First-principles data

When an O atom (in C3H8AlO2; bonded to H and Al) of the adsorbed product of the step O-AlMe(OiPr)* + H2O → O-Al(OH)(OiPr)* + CH4 (earlier: AlMe2(OiPr) monomer binds at O-H and loses Me as CH4) on amorphous InGaZnO₄ with a surface OH density of 6.9 nm⁻² (θ = 0.86 nm⁻²) is calculated with HSE06 ΔSCF on r2SCAN+rVV10 geometries (remark: not checked against measurements; one small patch, and a learned potential made the glass; the surface is metastable, as it has a lower form; the product may have lower forms), the EB(O 1s) − EB(O 1s of O bonded to 2 H in gas-phase H₂O) is -3.30 eV.